Computed values

MACE-MPA-0 (machine-learned potential) predicts that ordered ScGa0.5Al1.5 (R-3m, no. 166) has a bulk elastic modulus of 97 GPa.

HSE gives Ta3Sc2Zn (P4/mmm) a bulk elastic modulus of 124 GPa.

LDA predicts that NbAlSrBaO6 (F-43m, no. 216) has a bulk elastic modulus of 191 GPa.

rVV10 gives MoTiS2Se2 (P-6m2, no. 187) a bulk elastic modulus of 48 GPa.

HSE predicts that Cd2ZnMg2O5 (Imm2, no. 44) has a bulk elastic modulus of 119 GPa.

HSEsol predicts that Co2YCaGe2 (P-3m1, no. 164) has a bulk elastic modulus of 92 GPa.

MACE-MPA-0 (machine-learned potential) predicts that ordered Ca0.75Sr0.25O (Cmmm, no. 65) has a bulk elastic modulus of 102 GPa.

SevenNet-l3i5 (machine-learned potential) predicts that Si5C3Ge2 (Imm2) has a bulk elastic modulus of 105 GPa.

SevenNet-0 (machine-learned potential) gives MoGeO2 (R-3m) (remark: doubtful: it relaxed to a cell whose proportions differ from the given one's by over 8%) a bulk elastic modulus of 79 GPa.

GGA-PBEsol gives Na2AgRhCl6 (R3) a bulk elastic modulus of 17 GPa.

GGA-PBEsol predicts that Sc4Se5S (Pm) has a bulk elastic modulus of 44 GPa.

PET-OMat-S (machine-learned potential) gives Ca4PI5 (C2/m, no. 12) a bulk elastic modulus of 17 GPa.

GGA-PBEsol predicts that CuAuF6 (R-3, no. 148) (remark: doubtful: two programs disagree under PBEsol) has a bulk elastic modulus of 26 GPa.

GGA-PBEsol predicts that AuCa2As (Fm-3m, no. 225) has a bulk elastic modulus of 58 GPa.

LDA gives RuNbWV (F-43m, no. 216) a bulk elastic modulus of 275 GPa.

vdW-DF-C09 predicts that Tl2MgSiS4 (I-42m) has a bulk elastic modulus of 37 GPa.